Computed values

3C-silicon carbide [F-43m], Cd on the Si site, charge -2, no free-carrier scattering; PBEsol (partly with r²SCAN force constants) + T-matrix and Boltzmann transport (remark: the same calculation in r2SCAN missed its lab check on dopants that give free carriers; the defect's scattering is probably a little low; may not be converged in the phonon mesh; from a small supercell, whose images affect the defect strongly); lattice thermal conductivity at 300 K (1e17 defects/cm³) 477 W/(m K); lattice thermal conductivity at 300 K (1e18 defects/cm³) 448 W/(m K); lattice thermal conductivity at 300 K (1e19 defects/cm³) 358 W/(m K); lattice thermal conductivity at 300 K (1e20 defects/cm³) 188 W/(m K)